Calculated properties

Compound; System; Theory; Remark; Standard-state reduction potential referenced to SHE [V]
aqueous half-reaction [Ti(H2O)7]⁴⁺ + e⁻ ⇌ [Ti(H2O)6]³⁺ + H2O; -; ωB97M-V/SMD//B3LYP-D4 with 12 explicit outer waters; the method's mean absolute error on like measurements is 0.19 V; 1.34
reduction half-reaction [Co(OH)₂(H₂O)₄]⁺ + e⁻ → [Co(OH)₂(H₂O)₄] in water; -; ωB97M-V/SMD//B3LYP-D4 with 12 explicit outer waters; the method's mean absolute error on like measurements is 0.19 V; 1.22
cathodic reaction of [SnF(OH)₄(H₂O)]⁻ with 2 H⁺ and 2 e⁻ to give [SnF(OH)₂]⁻ and 3 H₂O in aqueous media; -; DLPNO-CCSD(T)/CBS//B3LYP-D4 plus ωB97M-V/SMD solvation with no outer waters; "the same calculation in ωB97M-V/SMD missed its lab check; the method's mean absolute error on like measurements is 0.29 V"; 0.24
the aqueous half-reaction [VOCl(OH)(H2O)3]⁺ + e⁻ ⇌ [VOCl(OH)(H2O)2] + H2O; -; ωB97M-V/SMD//B3LYP-D4 with no outer waters and a literature proton hydration energy; "this method missed its lab check; the method's mean absolute error on like measurements is 0.49 V"; 1.66
aqueous half-reaction [Sn(C2O4)(OH)4]²⁻ + 2 H⁺ + 2 e⁻ ⇌ [Sn(C2O4)(OH)2]²⁻ + 2 H2O; ligand, in any protonation state: oxalate; LC-ωPBE-D3(BJ)/SMD//B3LYP-D4 with no outer waters; "the same calculation in ωB97M-V/SMD missed its lab check; the method's mean absolute error on like measurements is 0.44 V"; -0.06
aqueous half-reaction [Sn(H2PO4)(OH)3(H2O)2] + 2 H⁺ + 2 e⁻ ⇌ [Sn(HPO4)(H2O)3] + 2 H2O; ligand, in any protonation state: phosphate; ωB97M-V/SMD//B3LYP-D4 with 12 explicit outer waters; the method's mean absolute error on like measurements is 0.19 V; 0.15
cathodic reaction of [SbF(OH)₅]⁻ with 2 H⁺ and 2 e⁻ to give [SbF(OH)₃]⁻ and 2 H₂O in aqueous media; -; PBE0-D3(BJ)/SMD//B3LYP-D4 with 12 explicit outer waters; the method's mean absolute error on like measurements is 0.19 V; 0.53
aqueous half-reaction [AsO(OH)3] + 2 H⁺ + 2 e⁻ ⇌ [As(OH)3] + H2O; -; ωB97M-V/C-PCM//B3LYP-D4 with no outer waters; the same calculation in ωB97M-V/SMD missed its lab check; 0.69
the aqueous half-reaction [Ru(C2H7NO)(H2O)4]³⁺ + e⁻ ⇌ [Ru(C2H7NO)(H2O)4]²⁺; ligand, in any protonation state: ethanolamine; r2SCAN-D4/SMD//B3LYP-D4 with 12 explicit outer waters; the method's mean absolute error on like measurements is 0.30 V; -0.29
aqueous half-reaction [Cu(C2H2O2S)(H2O)3] + e⁻ ⇌ [Cu(C2H2O2S)(H2O)2]⁻ + H2O; ligand, in any protonation state: thioglycolate; ωB97M-V/SMD//B3LYP-D4 with no outer waters and a literature proton hydration energy; "this method missed its lab check; the method's mean absolute error on like measurements is 0.49 V"; 0.10
aqueous half-reaction [CoF(H2O)5]²⁺ + e⁻ ⇌ [CoF(H2O)5]⁺; -; ωB97M-V/SMD//B3LYP-D4 with no outer waters and a literature proton hydration energy; "this method missed its lab check; the method's mean absolute error on like measurements is 0.49 V"; 2.37
aqueous half-reaction [Cr(OH)2(H2O)4]⁺ + e⁻ ⇌ [Cr(OH)2(H2O)3] + H2O; -; r2SCAN-D4/SMD//B3LYP-D4 with no outer waters and a literature proton hydration energy; "the same calculation in ωB97M-V/SMD missed its lab check; the method's mean absolute error on like measurements is 0.26 V"; -1.27
aqueous half-reaction [Sn(OH)2(H2O)4]²⁺ + 2 H⁺ + 2 e⁻ ⇌ [Sn(H2O)5]²⁺ + H2O; -; ωB97M-V/SMD//B3LYP-D4 with 12 explicit outer waters; the method's mean absolute error on like measurements is 0.19 V; 0.23
aqueous half-reaction [Cu(H2PO4)(H2O)4]⁺ + e⁻ ⇌ [Cu(H2PO4)(H2O)2] + 2 H2O; ligand, in any protonation state: phosphate; r2SCAN-D4/SMD//B3LYP-D4 with 12 explicit outer waters; the method's mean absolute error on like measurements is 0.30 V; 0.08
aqueous half-reaction [SnCl2(H2O)4]²⁺ + 2 e⁻ ⇌ [SnCl2(H2O)2] + 2 H2O; -; PBE0-D3(BJ)/SMD//B3LYP-D4 with 12 explicit outer waters; the method's mean absolute error on like measurements is 0.19 V; 0.24
aqueous half-reaction [Ru(H2PO4)(H2O)5]²⁺ + e⁻ ⇌ [Ru(H2PO4)(H2O)5]⁺; ligand, in any protonation state: phosphate; ωB97M-V/C-PCM//B3LYP-D4 with no outer waters and a literature proton hydration energy; the same calculation in ωB97M-V/SMD missed its lab check; 1.15
aqueous half-reaction [WO(OH)3(H2O)2] + e⁻ ⇌ [W(OH)5(H2O)]⁻; -; PBE0-D3(BJ)/SMD//B3LYP-D4 with 12 explicit outer waters; the method's mean absolute error on like measurements is 0.19 V; -1.26
the aqueous half-reaction [Cu(C2H3N3)(H2O)5]²⁺ + e⁻ ⇌ [Cu(C2H3N3)(H2O)2]⁺ + 3 H2O; ligand, in any protonation state: 1,2,4-triazole; ωB97M-V/SMD//B3LYP-D4 with 12 explicit outer waters; "the method's mean absolute error on like measurements is 0.19 V; a structure keeps a stray imaginary mode"; 0.26
cathodic reaction of [SbF₂(OH)₄]⁻ with 2 H⁺ and 2 e⁻ to give [SbF₂(OH)₂]⁻ and 2 H₂O in aqueous media; -; LC-ωPBE-D3(BJ)/SMD//B3LYP-D4 with no outer waters; "the same calculation in ωB97M-V/SMD missed its lab check; the method's mean absolute error on like measurements is 0.44 V"; 0.46
aqueous half-reaction [SeO3(OH)]⁻ + 2 H⁺ + 2 e⁻ ⇌ [SeO2(OH)]⁻ + H2O; -; LC-ωPBE-D3(BJ)/SMD//B3LYP-D4 with no outer waters; "the same calculation in ωB97M-V/SMD missed its lab check; the method's mean absolute error on like measurements is 0.44 V"; 0.86
aqueous half-reaction [CrO3F]⁻ + 2 H2O + 3 H⁺ + 3 e⁻ ⇌ [CrF(OH)3(H2O)2]⁻; -; ωB97M-V/SMD//B3LYP-D4 with 12 explicit outer waters; the method's mean absolute error on like measurements is 0.19 V; 1.51
aqueous half-reaction [VO(OH)(H2O)4]⁺ + e⁻ ⇌ [V(OH)3(H2O)3]; -; r2SCAN-D4/SMD//B3LYP-D4 with no outer waters and a literature proton hydration energy; "the same calculation in ωB97M-V/SMD missed its lab check; the method's mean absolute error on like measurements is 0.26 V"; -0.39
aqueous half-reaction [Sn(H2O)6]⁴⁺ + 2 e⁻ ⇌ [Sn(H2O)5]²⁺ + H2O; -; ωB97M-V/SMD//B3LYP-D4 with 12 explicit outer waters; the method's mean absolute error on like measurements is 0.19 V; 0.47
the aqueous half-reaction [Ge(OH)3(H2O)2]⁺ + 2 e⁻ ⇌ [Ge(OH)3]⁻ + 2 H2O; -; ωB97M-V/C-PCM//B3LYP-D4 with no outer waters and a literature proton hydration energy; the same calculation in ωB97M-V/SMD missed its lab check; -0.06